Simulation summary

- initially bare anatase TiO2(101), after replacing 0.9 O per nm² by 2 F each, reaction O(surface) + F2(g) → 2 F(surface) + 1/2 O2(g), 1.16 nm² cell: HSE06//r2SCAN+rVV10 (remark: not checked against measurements) mean reaction energy (from zero up to this coverage) -4.53 eV
- originally adsorbate-free β-Si3N4(10-10) with 2.3 × 10¹⁴ N atoms/cm² each replaced by 3 Cl, reaction N(surface) + 3 HCl(g) → 3 Cl(surface) + NH3(g), 1.32 nm² slab cell: RPA@PBEsol//r2SCAN+rVV10 (remark: not checked against measurements; a rebuilt layer, which a real surface needn't reach) mean reaction energy (from zero up to this coverage) -4.66 eV
- initially bare monoclinic HfO2 (-111) surface at a HCl coverage of 5.3 nm⁻², reaction HCl(g) → HCl(surface, split or whole), 1.31 nm² slab cell: r2SCAN+rVV10 (remark: not checked against measurements; a rebuilt layer, which a real surface needn't reach) mean reaction energy (from zero up to this coverage) -1.72 eV, mean reaction energy (from 3.1 per nm² up to this coverage) -1.34 eV
- initially unpassivated, dimerized silicon (100) in the buckled p(2×2) structure, after adsorbing 5.1 hydrogen atoms per nm², reaction 1/2 H2(g) → H(surface), 1.18 nm² slab cell: RPBE//r2SCAN+rVV10 (remark: r2SCAN+rVV10 missed its lab check on metals) mean reaction energy (from zero up to this coverage) -0.87 eV, mean reaction energy (from 3.4 per nm² up to this coverage) -0.88 eV